Crystal, Symmetry, Case, Theory, Remark, Result
TaNbCo4 intermetallic, F-43m, -, PBE, -, "near-Fermi-level density of states (DOS, window half-width ≈ 0.4 eV) 1.524 states/eV per atom; spin polarization near the Fermi level -7.91 %; maximum site-projected spin moment 0.270 μB"
In4NP2Sb, P-4m2, "point defect As_{P}, 1/8 substitution", r²SCAN, doubtful, "near-Fermi-level density of states (DOS, window half-width ≈ 0.4 eV) 0.092 states/eV per atom"